Simulation summary

(0001) intermetallic Hg₃Li surface (space group P6₃/mmc), 12.0 Å thick film by r2SCAN (remark: doubtful: it includes the strain energy of another functional's geometry) => E_surf 0.49 J/m²
(112̄0) ordered Sc₀.₅In₀.₅N surface (space group R3̄m), 8.2 Å thick film by PET-OMAD-S (machine-learned potential) => E_surf 2.17 J/m²
(010) ordered W₀.₂Mo₀.₈ surface (space group Fmmm), 4.4 Å thick film by PBE (remark: doubtful: it includes the strain energy of another functional's geometry) => E_surf 2.86 J/m²
lead sulfide (PbS₂) (space group I4/mcm), (100) surface plane, 9.1 Å thick film by PET-MAD-S 1.6 (machine-learned potential) => E_surf 0.38 J/m²
(001) rock-salt InTe surface, 9.4 Å thick film by PBE => E_surf 0.19 J/m²
IrNi2Au (space group Pmmm), (110) surface, 6.5 Å film by LDA (remark: doubtful: it includes the strain energy of another functional's geometry) => E_surf 2.44 J/m²
(100) intermetallic Ag₂CoSn surface (space group P4/nmm), 8.2 Å thick film by optB88-vdW (remark: doubtful: it includes the strain energy of another functional's geometry) => E_surf 1.17 J/m²
(100) tetragonal Nb₄N₃ surface, 10.9 Å thick film by PET-OMat-S (machine-learned potential) => E_surf 1.30 J/m²
(001) intermetallic PtSn₄ surface (space group Ccce), 6.4 Å thick film by PET-OMAD-S (machine-learned potential) => E_surf 0.76 J/m²
Cu2InAlO4 (space group C2/m), (010) surface, 7.6 Å film by SevenNet-0 (machine-learned potential) => E_surf 0.69 J/m²
(100) Cd₂HgSSe₂ surface (space group Imm2), 8.5 Å thick film by Stillinger-Weber (force field) => E_surf 0.73 J/m²
CrSi (space group P213), (001) surface, 4.5 Å film by PBEsol (remark: doubtful) => E_surf 2.11 J/m²
(110) Heusler TiFe₂Sn surface (space group Fm3̄m), 10.5 Å thick film by r2SCAN (remark: doubtful) => E_surf 2.39 J/m²
copper titanium sulfide (Cu₄TiS₄) (space group I4̄2m), (001) surface plane, 10.7 Å thick film by PBE => E_surf 0.26 J/m²
(100) intermetallic Na₂Au surface (space group I4/mcm), 11.1 Å thick film by r2SCAN+SOC (remark: doubtful: it includes the strain energy of another functional's geometry) => E_surf 0.42 J/m²
stishovite (SiO₂), (110) surface plane, 11.9 Å thick film by LDA (remark: doubtful: it includes the strain energy of another functional's geometry) => E_surf 1.62 J/m² [experiment: SiO2 (amorphous): mean surface energy 0.26 J/m² (siloxane (Si-O-Si) surface)]
tantalum silicide (Ta₂Si) (space group I4/mcm), (101) surface plane, 9.8 Å thick film by SevenNet-0 (machine-learned potential) => E_surf 2.43 J/m²
(100) beta-tin-type InSb surface (space group I4̄m2), 11.6 Å thick film by PW91 => E_surf 0.27 J/m²
(0001) intermetallic CoNi₂ surface (space group P3̄m1), 18.0 Å thick film by LDA => E_surf 2.82 J/m²
(112̄0) ordered SnS₀.₅Se₀.₅ surface (space group R3̄m), 4.2 Å thick film by r2SCAN => E_surf 0.09 J/m²
rock-salt GeC (space group Fm-3m), (001) surface, 19.5 Å film by PET-OMat-S (machine-learned potential) => E_surf 0.70 J/m²
(112̄0) ordered Cd₀.₅Zn₀.₅Te surface (space group P3m1), 6.7 Å thick film by PET-OMAD-S (machine-learned potential) => E_surf 0.24 J/m²
Rb2SnF6 (space group P-3m1), (10-10) surface, 10.7 Å film by RPBE (remark: doubtful: it includes the strain energy of another functional's geometry) => E_surf 0.13 J/m²
(001) gamma-TiCu surface (space group P4/nmm), 5.8 Å thick film by PBE (remark: doubtful: it includes the strain energy of another functional's geometry) => E_surf 2.65 J/m²
iron oxide (Fe₂O₃) (space group R3̄c), (0001) surface plane, 6.6 Å thick film by PBEsol => E_surf 1.44 J/m² [experiment: Fe2O3 (haematite, R-3c): mean surface energy 1.357 J/m² (surface free energy in vacuo)]
(100) intermetallic RuNi₃ surface (space group Pmmn), 8.2 Å thick film by PBEsol => E_surf 2.35 J/m²
(100) ε-Ti₂N surface (space group P4₂/mnm), 7.4 Å thick film by PBE (remark: doubtful: it includes the strain energy of another functional's geometry) => E_surf 2.69 J/m²
(100) Ga₃Al₂As₃Sb₂ surface (space group I4̄m2), 8.4 Å thick film by LDA (remark: doubtful: it includes the strain energy of another functional's geometry) => E_surf 0.74 J/m²
(101̄0) ZnSiCl₆ surface (space group R3̄), 5.3 Å thick film by SCAN (remark: doubtful: it includes the strain energy of another functional's geometry) => E_surf -0.23 J/m²
(110) intermetallic TaTi surface (space group Pm3̄m), 9.3 Å thick film by PBE => E_surf 1.89 J/m²
(010) Ga₂Al₃P₃As₂ surface (space group Cm), 5.9 Å thick film by PBEsol => E_surf 0.92 J/m²
Zr3Ga2 (space group P4/mbm), (100) surface, 3.6 Å film by PET-OMAD-S (machine-learned potential) => E_surf 2.13 J/m²